single Pb atom on freestanding GaSe monolayer with one Se vacancy in the top Se layer by HSE06+rVV10 on r²SCAN+rVV10 geometries (remark: the same calculation in r2SCAN+rVV10 missed its lab check; may not be converged) → binding energy at the most stable site, relative to the free atom (positive = bound) 2.75 eV, energy of the transition state for crossing the sheet, with the free atom as zero -0.21 eV, energy of the most strongly bound site measured from the adatom state on the pristine sheet -1.95 eV, energy relative to an adatom on the pristine sheet at the transition state for passing through 0.60 eV
one Pb atom on free-standing monolayer InSe with one Se vacancy in the upper face by r²SCAN+rVV10 (remark: this method missed its lab check) → binding energy at the most stable site, relative to the free atom (positive = bound) 2.50 eV, energy of the transition state for crossing the sheet, with the free atom as zero -0.74 eV, lowest-energy-site energy with respect to bulk lead 0.60 eV, E_f of the penetration transition state (μ_Pb = bulk Pb) 2.36 eV, energy of the most strongly bound site measured from the adatom state on the pristine sheet -1.35 eV, energy relative to an adatom on the pristine sheet at the transition state for passing through 0.41 eV